DD-PBE0 on HSE06 geometries gives a H interstitial neighboring a H interstitial in sapphire (Al₂O₃) (charge -1, spin 1/2, about C1 symmetry, nucleus: O with 4 Al at 1.86 to 1.99 Å and 1 H at 2.02 Å, 2.02 Å from the atom with the most spin) (remark: this charge is never the stable one) an isotropic ¹⁷O hyperfine constant A_iso of -40.6 MHz, an anisotropic ¹⁷O hyperfine coupling constant b (A∥ = a + 2b) of -9.46 MHz, a quadrupolar coupling constant χ of oxygen-17 of 2.26 MHz and a ∫(ρ↑ − ρ↓) dV over the atom's Voronoi cell of 0.051 electrons. RPBE//rev-vdW-DF2 predicts that the reaction Ru(C2H5)Cp(CO)2* → Ru(C2H5)Cp(CO)* + CO* on Ru(10-15) (remark: this method puts whole depositions too far uphill) has a ΔE of reaction with adsorbates at infinite separation of -1.64 eV. ωB97M-V without VV10//ωB97X-D3(BJ) gives gaseous Co(CO)(NO)(CNMe) (name: carbonyl(methyl isocyanide)(nitrosyl)cobalt) (remark: not checked against measurements; spin-contaminated) a mean static electronic polarisability of 15.0 Å^3. r²SCAN molecular dynamics gives one impact of a neutral 8 eV He atom on clean (100) surface of tungsten (incident along the normal, on a line that passes 0.46 Å from W at the top and 1.80 Å from W 1.5 Å below the top, slab at 0 K) (remark: one trajectory, not a mean) a maximum penetration depth of He below the topmost surface atom (negative if above it) of -1.13 angstrom, a minimum projectile–W distance along the trajectory of 1.25 angstrom and an energy of the most energetic W recoil in the target of 0.46 eV. transition-state theory on optB88-vdW//r²SCAN+rVV10 gives the reaction N-H* + BuCCH → N-(BuCCH·H)* (BuCCH = 1-hexyne) on a-Si₃N₄ slab terminated by NH₂ (4.3 nm⁻²) and NH (4.3 nm⁻²) (1.16 nm² supercell, gas pressure 10 Pa) (remark: r2SCAN+rVV10 missed its lab check on sticking probabilities; its edge-sharing tetrahedra may be unusually reactive; one patch of a glass that a learned potential made; the slab has a lower form; with estimated vibrations) an Arrhenius activation energy of the reaction from the adsorbed state at 250 °C of 1.70 eV, a common logarithm of the forward reaction rate coefficient (per second, from the adsorbed state) at 250 °C of -4.9, a log10 of the back-reaction rate constant in s⁻¹ at 250 °C of -13.7 and a log10 of the reaction probability per surface collision at 250 °C of -14.7. scalar-relativistic PBE0 predicts that a free pair of neutral lanthanum atoms (lowest-lying state found, measured from the free-atom dissociation limit) (remark: not checked against measurements) has an interatomic potential energy U(r) at r = 0.8 Å of 779.1 eV, an interatomic potential energy U(r) at r = 0.9 Å of 495.2 eV, an interatomic potential energy U(r) at r = 1 Å of 328.1 eV, an interatomic potential energy U(r) at r = 1.1 Å of 225.3 eV, an interatomic potential energy U(r) at r = 1.2 Å of 157.8 eV and an interatomic potential energy U(r) at r = 1.3 Å of 111.3 eV. DD-PBE0 on HSE06 geometries predicts that interstitial H next to interstitial O in alpha-quartz SiO2 (P3221) (charge 0, spin 1/2, about C1 symmetry, nucleus: H with 1 O at 0.98 Å, part of the defect, 0.98 Å from the atom with the most spin) has a ¹H isotropic hyperfine coupling constant of -59.0 MHz, a ¹H dipolar hyperfine coupling T (A∥ = a_iso + 2T) of 38.7 MHz and a ∫(ρ↑ − ρ↓) dV over the atom's Voronoi cell of 0.015 electrons. r²SCAN + Boltzmann transport with a constant mean free path predicts that N5 Nb4 (I4/m) (after r2SCAN structural relaxation) (remark: this method missed its lab check; so anisotropic that a polycrystal's value can lie far from the mean) has an apparent carrier concentration from the magnitude of the mean Hall coefficient at 295 K of 1.15 ×10²² cm⁻³. r²SCAN+rVV10 predicts that tetragonal P42/nmc HfO₂ with Nb substituting 3.12% of the cation sites and N substituting 1.56% of the anion sites (relaxed lattice parameters and positions (zero stress), one Hf₃₁NbO₆₃N SQS, no configurational averaging) has an effective number of nearest neighbors of N of 2.6 and a mean bond length of nitrogen atoms of 2.013 angstrom. BEEF-vdW on rescaled rev-vdW-DF2 geometries gives Rh in place of one Al atom 4.2 Å below the Al/Ni-terminated NiAl(110) surface (remark: the same calculation in rev-vdW-DF2 missed its lab check on pure metals) a substitution energy of Rh for Al relative to bulk Rh and bulk Al of 1.10 eV. scalar-relativistic r²SCAN gives a single gas-phase pair of neutral Cr and Rh atoms (interaction energy as a fraction of the bare internuclear repulsion, lowest state identified) (remark: not checked against measurements) a screening function at an interatomic distance of 1.2 Å of 0.00278, a screening function at an interatomic distance of 1.3 Å of 0.00169, a screening function at an interatomic distance of 1.4 Å of 0.000968, a screening function at an interatomic distance of 1.5 Å of 0.000510, a screening function at an interatomic distance of 1.6 Å of 0.000205 and a screening function at an interatomic distance of 1.8 Å of -0.000110. rev-vdW-DF2 with HSE06 band edges predicts that a Ni interstitial in cubic BN (chemical potentials referenced to the elemental phases) (remark: a lower state may be missing; not checked against measurements) has a formation energy (E_F = E_g/2) of 12.17 eV and an energetically most favorable charge state, Fermi level halfway between VBM and CBM of 0.00 e. HSE06 on r²SCAN geometries predicts that a Ga atom (bonded to 4 O; 2.72 Å from the defect) at an O vacancy holding two H (charge 0; as two H on metals; the missing O was bonded to 1 In and 3 Zn; nearest metals Zn at 1.9 Å, Zn at 2.1 Å, Zn at 2.3 Å, In at 2.6 Å and Zn at 3.1 Å) in amorphous In-Ga-Zn-O (In:Ga:Zn = 1:1:4) (remark: such values missed their lab check; a learned potential made the glass) has a gallium-71 quadrupolar coupling C_Q of 13.8 MHz. PBEsol + Boltzmann transport predicts that Cu4 Mg1 Y1 (F4̄3m) (remark: the same calculation in r2SCAN missed its lab check) has an electron mean free path at 295 K, ρλ/ρ_ph of 9.63 nm and a λ_e (current-weighted, T = 295 K) of 10.4 nm. LDA on r²SCAN+rVV10 geometries gives a vacuum-separated Hf₀.₅Zr₀.₅O₂ (010) slab containing 6 cation planes and constructed from the non-centrosymmetric orthorhombic structure (space group Pca2_1) (c is the polar axis, cation planes alternate between Hf and Zr, 1×2 surface unit cell, nothing adsorbed) (remark: not checked against measurements) an energy of the parent bulk crystal relative to the bulk monoclinic (P21/c) phase of 43.3 meV per cation. DFT-r2SCAN predicts that oxygen vacancy (V_O) in the vicinity of the Al₂O₃/GaN(0001) interface (3.6 Å into amorphous Al₂O₃ from interface 1 (Ga face, (0001), of GaN), site bonded to 3 Al, E_F at the GaN VBM, relative to O₂ molecules) (remark: one site in one model; a lower structure may be missing; not checked against measurements) has a formation energy, charge state +2 of 2.39 eV. ωB97M-V//ωB97X-D3(BJ) gives dissociative electron ionisation of an isolated SeO₂(OH) molecule into SeO(OH)⁺, atomic oxygen and 2 outgoing electrons (remark: not checked against measurements) a 0 K thermochemical threshold energy of 11.47 eV. RPBE on rescaled rev-vdW-DF2 geometries gives substitutional Ru at the Si site 0.6 Å below the Co/Si-terminated CoSi(100) surface (remark: the same calculation in rev-vdW-DF2 missed its lab check on pure metals; the clean slab may be magnetic) a substitution energy of Ru for Si relative to bulk Ru and bulk Si of 1.95 eV. ωB97M-V//ωB97X-D3(BJ) gives the gas-phase dissociative ionization e⁻ + n-C3F7OCF=CF2 → CF3CF2CFOCFCF2 + F⁺ + 2 e⁻ (parent molecule: perfluoro(propyl vinyl ether)) a 0 K thermochemical threshold energy of 22.62 eV. a collision-limit estimate on ωB97M-V//PBE0-D3(BJ) predicts that the gas-phase reaction GeCl2(NMe2)2 → GeCl2(NMe2) + NMe2 (remark: not checked against measurements) has an upper-limit estimate of log10(k_∞ / s⁻¹) at T = 200 °C of -11.9, an upper-limit estimate of log10(k_∞ / s⁻¹) at T = 300 °C of -6.2 and an upper-limit estimate of log10(k_∞ / s⁻¹) at T = 400 °C of -2.3. ωB97M-V/C-PCM//B3LYP-D4 gives the H₃O⁺-assisted cleavage of the Si-N bond in SiH₃-NHSiH₃ (a model cluster for hydrogen-rich silicon nitride or polysilazane) by aqueous HF (3 additional explicit water molecules, 1 M preassociated etchant, associative pathway) (remark: this method missed its lab check; the change with temperature is unreliable; ωB97M-V's Si-N barriers are far below those from measured etch rates) a decadic logarithm of the Eyring–Polanyi rate per bond in s⁻¹ at 80 °C with the pre-formed etchant complex at 1 mol dm⁻³ of 8.5. rev-vdW-DF2 gives HCN adsorbed on the Ir (211) facet (remark: this method missed its lab check) a binding energy to the surface (negative if bound) of -2.01 eV and an energy of formation from CH₄(g), NH₃(g) and H₂(g) of 1.20 eV. rev-vdW-DF2 gives CoF2 adsorbed on Co(0001) a zero-point energy change on adsorption (ΔZPE) of 0.02 eV, a sum of net atomic Bader charges over the adsorbate of -0.63 e, an adsorption-induced work function change at a coverage of one adsorbate per 0.85 nm² of 0.16 eV and an ω_max of the adsorbate (harmonic) of 540 cm⁻¹. rev-vdW-DF2 gives an adlayer of NH2 on Si-terminated Mo3Si(110) (1.35 nm² cell) (remark: the surface itself rearranges; at best metastable in rev-vdW-DF2) a work function at an adsorbate density of 15.5 nm⁻² of 2.43 eV and a layer-averaged Bader charge of the adsorbates at a surface density of 15.5 nm⁻² of -0.73 e.